DFT results

Q: What does HSE06-D3(BJ)//r²SCAN+rVV10 give for the reaction O-H* + Ru(EtCp)2 → O-Ru(EtCp)* + EtCpH (Ru(EtCp)2 = bis(ethylcyclopentadienyl)ruthenium) at a full inhibitor layer of hexamethyldisilazane (bound by SiMe3(NHSiMe3) + H* → SiC3H9* + SiC3H11N; 0.7 per nm²) on methylated a-SiO2 representing SiOCH, with surface densities of 2.8 nm⁻² for Si-CH3 and 1.4 nm⁻² for OH (surface cell area 1.45 nm²) (remark: not checked against measurements; one patch of a glass that a learned potential made; the slab may have a lower form)?
A: The ΔE‡ relative to the separated reactants is 1.85 eV, the ETS − EIS, with the adsorbed state as initial state (IS) is 2.69 eV, the ΔETS = ETS(with inhibitor) − ETS(without inhibitor), best site on each surface is 0.61 eV, the reaction energy with the products still adsorbed, referenced to the separated reactants is 1.09 eV and the E(separated products) − E(separated reactants) is 2.53 eV.

Task: estimate the BEEF-vdW on rev-vdW-DF2 geometries result for an ordered monolayer of the alcohol C4H10O (R-OH → RO* + ½ H2, R = butyl) on Ru(0001) (clean surface) (molecular coverage 4.54 nm⁻², 2 per periodic cell) (remark: not checked against measurements).
Answer: per-molecule reaction energy ΔEr (from the uncoated surface and gaseous reactant, ΔEr < 0 favorable) -0.63 eV and substrate work function before coating 5.23 eV

Task: estimate the RPBE//rev-vdW-DF2 result for CH3CH2CH2 on Mo(110) (remark: the same calculation in rev-vdW-DF2 missed its lab check).
Answer: formation energy w.r.t. CH4(g) + H2(g) 2.10 eV

Q: What does transition-state theory on HSE06-D3(BJ)//r²SCAN+rVV10 give for the reaction Si-H* + Si(nPr)Cl3 → Si-Si(nPr)Cl2* + HCl (ligand exchange on a hydrogen-ended surface) on H-covered Si(100)-(2×1) at 1 ML (one H per dimer atom) (1.18 nm² supercell) (remark: not checked against measurements; another reaction may be faster)?
A: The log10 of the reaction rate per free site in s⁻¹ from the gas at 1 Torr and 100 °C is -17.6, the log10 of the reaction rate per free site in s⁻¹ from the gas at 1 Torr and 200 °C is -13.8, the log10 of the reaction rate per free site in s⁻¹ from the gas at 1 Torr and 300 °C is -11.4, the log10 of the reaction rate per free site in s⁻¹ from the gas at 1 Torr and 400 °C is -9.6, the log10[k(100 °C)/s⁻¹], starting from the adsorbed state is -11.4 and the log10[k(200 °C)/s⁻¹], starting from the adsorbed state is -6.4.